Computed values

At the r2SCAN level, C substituting for N (CN) (site 2 of 4) in AlGa6N7 (I-4m2, tetragonal) (x_C = 14.3%) (remark: doubtful) shows a net spin moment of the cell of 0.429 μB and a largest spin moment on one atom of 0.285 μB.
According to LDA+U, V substituting for Si (site 2 of 4) in SiO2 (P1) (1 in 16) has a net spin moment of the cell of 1 μB and a largest spin moment on one atom of 0.944 μB.
According to PBEsol, Zr substituting for Mg (ZrMg) (4-fold site) in Mg2SiO4 (Cmc21, orthorhombic) (1/12 substitution) (remark: doubtful: the moment doesn't fit the electron count, so bands are partly filled on this k-mesh) has a net spin moment of the cell of 1.708 μB and a largest spin moment on one atom of 0.745 μB.
At the BEEF-vdW level, a neutral Li interstitial in KB2SbO6 (R-3) (40-atom cell) shows a net spin moment of the cell of 1 μB and a largest spin moment on one atom of 0.261 μB.